{"compound": "monoclinic hafnium oxide", "system": "N in an interstitial position, charge 0, spin 1/2, about C1 symmetry, nucleus: O with 3 Hf at 2.04 to 2.16 Å, 2.5 Å from the atom with the most spin", "method": "PBEsol on HSE06 geometries", "Fermi contact hyperfine coupling a_iso of ¹⁷O [MHz]": -11.7, "electron–nuclear dipolar coupling constant T for ¹⁷O (A∥ = A_iso + 2T) [MHz]": -10.8, "eQV_zz/h at the ¹⁷O nucleus [MHz]": 0.55, "local spin population from Voronoi analysis [electrons]": 0.066}
{"compound": "α-quartz SiO2", "space_group": "P3221", "system": "C on Si's site next to F on O's site, charge 0, spin 1/2, about C1 symmetry, nucleus: O with 2 Si at 1.61 Å, 3.76 Å from the atom with the most spin", "method": "r2SCAN on HSE06 geometries", "remark": "in a test radical the isotropic part was over 25% off the all-electron value", "Fermi contact hyperfine coupling a_iso of ¹⁷O [MHz]": -7.03, "electron–nuclear dipolar coupling constant T for ¹⁷O (A∥ = A_iso + 2T) [MHz]": -0.55}